Simulation summary

HfNbCN (#160), Nb_Hf^0 defect, 28-atom supercell, referenced to the pure elements
functional: PBEsol
energy of formation: 1.18 eV

TaSi5C6 (P3m1), neutral Si-on-Ta antisite, 48-atom cell, from the pure elements
functional: PBE
energy of formation: -0.42 eV

B1 lead selenide, H_i^0 defect, 32-atom supercell, Se-rich conditions
functional: PBE
energy of formation: 1.42 eV

SnGe7 (P3m1), neutral Sn-on-Ge antisite (site 2 of 7), 32-atom cell, Sn-rich
functional: PBEsol
remark: doubtful
energy of formation: 0.19 eV

ordered Zn0.5Cd0.5Ga0.5Al1.5O4 (#160), Zn_Al^0 defect, 28-atom supercell, referenced to the pure elements
functional: SevenNet-0 (machine-learned potential)
energy of formation: 5.35 eV

Ta2AsP (Imm2), neutral Ta vacancy (next to 4 As and 2 P), 36-atom cell, from the pure elements
functional: PBE
remark: doubtful: it includes the strain energy of another functional's geometry
energy of formation: 3.27 eV

cubic perovskite rubidium magnesium fluoride (#221), V_Rb^0 defect, 40-atom supercell, referenced to the pure elements
functional: PBE+D3
remark: doubtful: it includes the strain energy of another functional's geometry
energy of formation: 6.90 eV

KMo2AgC2 (#187), V_Ag^0 defect, 24-atom supercell, referenced to the pure elements
functional: MACE-MPA-0 (machine-learned potential)
energy of formation: 0.78 eV